Simulation summary

- IGZO (InGaZnO4) [No. 10], In_Zn, Ga and Zn ordered in rows, charge +1, atom: O with 4 In at 2.06 to 2.19 Å, 2.1 Å from the defect: r²SCAN ΔSCF (remark: such values missed their lab check) ΔE_B(O 1s) relative to the same site in the perfect lattice 0.68 eV, O 1s core-level shift with respect to the site-averaged pristine bulk value 0.44 eV, initial-state contribution to the O 1s core-level shift relative to the same site in the perfect crystal 0.68 eV, final-state term of the O 1s CLS (referenced to the equivalent site in the defect-free bulk) 0.00 eV